Calculations on C5H10CdN4O4S2 (P212121) (under an applied pressure of 6 GPa) with HSE06+D3(BJ) yield an average electron effective mass of 2.91 m_e.

Calculations on HfZr2SiC4 (P3m1) (under an applied pressure of 5 GPa) with SevenNet-l3i5 (machine-learned potential) yield a cell volume per atom of 14.6 Å³/atom.

With MACE-MPA-0 (machine-learned potential), we obtain for CoPd4Ni8 (C2/m) (remark: without LO-TO splitting) a maximum zone-center phonon frequency (no LO-TO splitting) of 236 1/cm.

Calculations on Y4Rh3Pt (P4/mmm) (+1% biaxial strain in the (110) plane) with r2SCAN meta-GGA yield a cell volume per atom of 20.4 Å³/atom.

Calculations on C8H6O4 (P-1) (at 1 GPa) with HSE06+D3(BJ) yield a calculated E_gap of 3.63 eV.

With PBEsol+SOC, we obtain for UFe4Si4 (I4/m) ((001) in-plane biaxial strain of +1.2%) (remark: not the ground state) a total magnetic moment per atom of 0.18 Bohr magnetons per atom.

Calculations on TiMnPd6 (P4/mmm) with GGA-PBEsol yield a formation energy of -0.45 eV per atom.

Calculations on C6H6In2Br2Se4 (P-1) (under an applied pressure of 1 GPa) with HSE06+D3 yield a calculated minimum vertical band gap of 3.937 eV.

With r2SCAN meta-GGA, we obtain for Zr3Pd4Sb2As2 (I-42m) (same cell size and shape as Zr3Ni4Sb2As2) an average nearest-neighbour interatomic distance of 2.548 Å and a ⟨d⟩ from the Pd site to its 7 NNs of 2.709 Å.

With MS2, we obtain for VRuCoSi3 (Pmm2) a N(E) within ~0.2 eV of E_F of 0.518 states/eV per atom.

Calculations on Ir4Al5 (P-1) (same cell size and shape as Ag4Al5) with DFT-LDA yield a N(E) within ~0.2 eV of E_F of 0.719 states/eV per atom.

Calculations on RuCuAl3 (I4mm) with r2SCAN meta-GGA yield an a-axis lattice constant of 3.123 Å, a lattice parameter c of 13.87 Å, a ρ_calc of 6.030 g cm⁻³ and an average nearest-neighbour interatomic distance of 2.555 Å.